{"compound": "(20-21) LaRu3B2 surface", "space_group": "P6/mmm", "method": "DFT-r2SCAN", "work function φ [eV]": 3.4}
{"compound": "OsIrAl3", "space_group": "I4mm", "method": "DFT-r2SCAN", "calculated bandgap [eV]": 0.0}
{"compound": "Pb3HgRu4O14", "space_group": "R-3m", "method": "DFT-r2SCAN", "highest magnetic moment on any atom [μB]": 1.10, "net magnetization [T]": 0.00, "magnitude of the spin polarisation of the Fermi-level density of states [%]": 0.00, "energy change from FM to the most stable non-FM ordering [meV per magnetic atom]": -62}
{"compound": "Gd12Ga4O23", "space_group": "Pm", "method": "DFT-r2SCAN", "enthalpy of formation [eV atom⁻¹]": -3.3}